Computed values

With r²SCAN for the defects, against the other code's G0W0 band edges, we obtain for tetragonal BaO2 a p-type pinning level above the G0W0 valence band edge of 0.85 eV.
Calculations on zircon-type HfSiO4 with r²SCAN for the defects, against the other code's G0W0 band edges yield a p-type pinning level above the G0W0 valence band edge of 1.62 eV and a depth of the n-type pinning level below the G₀W₀ quasiparticle CBM of 1.24 eV.
Calculations on CrVO4-type InVO4 with r²SCAN for the defects, against the other code's G0W0 band edges yield a p-type pinning level above the G0W0 valence band edge of 1.83 eV and a depth of the n-type pinning level below the G₀W₀ quasiparticle CBM of 0.39 eV.
Calculations on the barium zinc oxide BaZn2O3 in Cmc21 with r²SCAN for the defects, against the other code's G0W0 band edges yield a p-type pinning level above the G0W0 valence band edge of 0.91 eV and a depth of the n-type pinning level below the G₀W₀ quasiparticle CBM of 0.24 eV.
Calculations on delafossite LuAgO2 in R-3m with r²SCAN for the defects, against the other code's G0W0 band edges yield a p-type pinning level above the G0W0 valence band edge of 0.41 eV and a depth of the n-type pinning level below the G₀W₀ quasiparticle CBM of 1.44 eV.
With r²SCAN for the defects, against the other code's G0W0 band edges, we obtain for scheelite SrWO4 a p-type pinning level above the G0W0 valence band edge of 1.82 eV and a depth of the n-type pinning level below the G₀W₀ quasiparticle CBM of 1.00 eV.